m-zirconium(IV) oxide, Al–Sc complex (Al_Zr–Sc_Zr), charge -1, spin 1/2, about C1 symmetry, nucleus: O with 1 Al at 1.86 Å and 2 Zr at 2.04 to 2.16 Å, 2.66 Å from the atom with the most spin / HSE06 hybrid DFT (remark: this charge is never the stable one) / oxygen-17 hyperfine interaction tensor eigenvalue closest to zero -1.13 MHz / ¹⁷O principal hyperfine coupling constant (middle by magnitude) -1.20 MHz / principal component of A(¹⁷O) with the largest absolute value -17.1 MHz / core spin-polarisation contribution to A_iso(¹⁷O) 4.20 MHz
adsorbed SiF4 on hydroxylated bixbyite-type In2O3(111), 3.4 bridging OH/nm², coverage 0.56 × 10¹⁴ cm⁻², molecular state / r²SCAN+rVV10 / net Bader charge of the adsorbate -0.07 e / shift in the local vacuum level above the surface upon adsorption 0.82 eV